Calculated properties

compound; symmetry; system; functional; result; expt.
InF3; R-3c; on the r2SCAN structure; PBEsol-1/2; calculated energy gap 7.0 eV; band gap = 8.2 eV
TlBiTe2; R-3m; -; HSE06+D3; ΔEf -0.3 eV atom⁻¹; -
marcasite-type OsSb2; -; -; r²SCAN; cohesive energy 4.42 eV atom⁻¹; -
AgTlTe2; I-4m2; -; GGA-PBEsol; "a 3.408 angstrom; c-axis lattice parameter 19.173 angstrom"; a = 3.92, c = 15.22 Å (298 K)